According to one-shot HSE06 on r2SCAN+rVV10 orbitals and geometries, a polar o-phase (Pca21) Hf0.5Zr0.5O2 (010) film with 6 layers of metal ions and vacuum on both sides (polar axis c, Hf and Zr in alternate planes, 2×1 cell, bare, doped with 1 La for Hf and 1 interstitial H per 53 Å² cell, dopants in the middle layers) (remark: not checked against measurements; the doped film is only metastable; includes a lasting rearrangement of the host; the k-mesh can miss a band edge) has a surface ionization potential on the side where the vacuum level lies higher of 8.94 eV, an ionisation potential referenced to the lower of the two faces' vacuum levels of 8.51 eV, an electron affinity of the surface with the higher vacuum level of 3.93 eV, an electron affinity of the surface with the lower vacuum level of 3.50 eV and a computed bandgap energy (counting any surface states) of 5.01 eV.
According to one-shot HSE06 on r2SCAN+rVV10 orbitals and geometries, a free-standing (101) slab of tetragonal (P42/nmc) ZrO2 with 6 cation layers (indexed on a 3.6 × 3.6 × 5.2 Å cell, bare, doped with 1 La for Zr and 1 F for O per 45 Å² cell, dopants in the outermost cation layer) (remark: not checked against measurements; the k-mesh can miss a band edge) has an ionization energy of the surface near the dopants of 7.46 eV, a VBM depth below the far-side vacuum level of 7.89 eV, an electron affinity of the surface near the dopants of 2.00 eV, a surface electron affinity on the side of the slab furthest from the dopant atoms of 2.42 eV and a computed bandgap energy (counting any surface states) of 5.47 eV.
According to HSE06 on r2SCAN+rVV10 geometries, a free-standing (110) film of 8 cation layers cut from monoclinic (P21/c) Hf0.5Zr0.5O2 (Hf and Zr in alternate planes, with 1 × (3 O replaced by 2 N) on each face per 38 Å² cell) (remark: this method missed its lab check; the k-mesh can miss a band edge) has an E_vac − E_VBM(bulk) on the side with the higher vacuum level of 6.76 eV and an ionization energy from the bulk VBM at the surface with the lower vacuum level of 6.43 eV.
According to r2SCAN+rVV10, a polar o-phase (Pca21) ZrO2 (100) film with 6 layers of metal ions and vacuum on both sides (polar axis c, 1×2 cell, bare, doped with 2 Sc for Zr and 1 O vacancy per 51 Å² cell, dopants in the outermost cation layer) (remark: not checked against measurements; the doped film is only metastable; the k-mesh can miss a band edge) has an ionization energy of the surface near the dopants of 7.31 eV, a VBM depth below the far-side vacuum level of 7.58 eV, an electron affinity of the surface near the dopants of 3.30 eV, a surface electron affinity on the side of the slab furthest from the dopant atoms of 3.57 eV and a computed bandgap energy (counting any surface states) of 4.01 eV.
According to one-shot HSE06 on r2SCAN+rVV10 orbitals and geometries, a free-standing (0001) film of 6 cation layers cut from hexagonal (P-3m1) La2O3 (indexed on a 3.9 × 3.9 × 6.1 Å cell, 2×2 cell, bare) (remark: this method missed its lab check; the k-mesh can miss a band edge) has an ionization energy from the bulk VBM averaged over both surfaces of 6.39 eV.
At the r2SCAN+rVV10 level, a free-standing (112) slab of tetragonal (P42/nmc) ZrO2 with 8 cation layers (indexed on a 3.6 × 3.6 × 5.2 Å cell, bare) (remark: the same calculation in HSE06 missed its lab check; it may have no barrier to the lower form; only metastable; the k-mesh can miss a band edge) shows an ionization energy from the bulk VBM averaged over both surfaces of 7.09 eV.
According to one-shot HSE06 on r2SCAN+rVV10 orbitals and geometries, an unsupported w-ZnO(0001) film (P6_3mc, 6 cation layers) (2×2 cell, with 4 × (NH2⁻ added on the positive face and H⁺ added on the negative face) per 36 Å² cell) (remark: this method missed its lab check; some molecules are loosely bound and turn easily; sensitive to the arrangement of H; the k-mesh can miss a band edge) has a bulk-referenced ionization potential of the positively polarized surface of 5.16 eV and an IP (bulk VBM, P⁻ surface) of 5.28 eV.
At the one-shot HSE06 on r2SCAN+rVV10 orbitals and geometries level, a freestanding Ga2O3 membrane with (100) faces and 6 cation layers, taken from the β polymorph (C2/m) (indexed on a 12.2 × 3.0 × 5.8 Å cell, 2×1 cell, bare, doped with 1 Al for Ga per 35 Å² cell, dopants in the second cation layer) (remark: not checked against measurements; the k-mesh can miss a band edge) shows an ionization energy of the surface near the dopants of 8.18 eV, a VBM depth below the far-side vacuum level of 8.19 eV, an electron affinity of the surface near the dopants of 4.08 eV, a surface electron affinity on the side of the slab furthest from the dopant atoms of 4.08 eV and a computed bandgap energy (counting any surface states) of 4.11 eV.